DFT results

## PtNi3Ge2Si2 (space group #38)
PBE results
DOS within ~0.2 eV of E_F: 0.301 states/eV per atom

## Fe2CoPd3Ni2 (space group #47)
optB88-vdW results
DOS within ~0.2 eV of E_F: 0.611 states/eV per atom
degree of spin polarisation around E_F: -57.44 %
largest local magnetic moment (spin contribution): 2.991 μB

## VWS3Te (space group #156)
PBE results
DOS within ~0.2 eV of E_F: 0.392 states/eV per atom
degree of spin polarisation around E_F: -51.80 %
largest local magnetic moment (spin contribution): 0.882 μB

## CuZr2 (space group #12)
r²SCAN+rVV10 results
DOS within ~0.2 eV of E_F: 0.920 states/eV per atom

## V2WNb2C5 (space group #166), +2% biaxial strain in the (0001) plane, other dimensions held
PBE results
DOS within ~0.2 eV of E_F: 0.532 states/eV per atom

## NiIr (space group #221), at 1.5 GPa
PBE results
DOS within ~0.2 eV of E_F: 1.231 states/eV per atom
average v_F: 3.916 10⁵ m/s

## TiCoSi (space group P-62m), -3.6% biaxial strain in the (11-20) plane, other dimensions held
PBE results
DOS within ~0.2 eV of E_F: 0.764 states/eV per atom
average of the two in-plane principal stresses (tension taken as positive): -18.84 GPa

## NiCu4Al2 (space group #160)
PBEsol results
DOS within ~0.2 eV of E_F: 0.400 states/eV per atom